First-principles data

VASP (PBEsol with hybrid band edges) gives Na-doped SnS (10^20.1 cm⁻³) grown at 420 °C with an anion share of 1 a log₁₀(p/cm⁻³) of 20.10, a log₁₀ of the charge carried by compensating defects in e per cm³ of 15.1, a log10 concentration at the solubility limit (at./cm³) of 20.05 and a supersaturation (μ − μ_sat) of 0.0175 eV.
HSE (33% exact exchange) defect energies in mass action predicts that CdTe, doped with 10^18 cm⁻³ As, grown at 900 °C with anion share 0.25 has a log₁₀(p/cm⁻³) of 17.65, a log₁₀ of the charge carried by compensating defects in e per cm³ of 16.84 and a supersaturation (μ − μ_sat) of -0.463 eV.
VASP (PBEsol with hybrid band edges) predicts that Zn-doped GaAs (10^16.8 cm⁻³) grown at 795 °C with an anion share of 0.6 has a log₁₀(p/cm⁻³) of 16.78, a log10 concentration at the solubility limit (at./cm³) of 20.06 and a supersaturation (μ − μ_sat) of -1.36 eV.
VASP (PBEsol with hybrid band edges) gives Nb-doped WS2 (10^20.27 cm⁻³) grown at 1100 °C with an anion share of 0.8 a log₁₀(p/cm⁻³) of 19.41 and a supersaturation (μ − μ_sat) of -0.307 eV.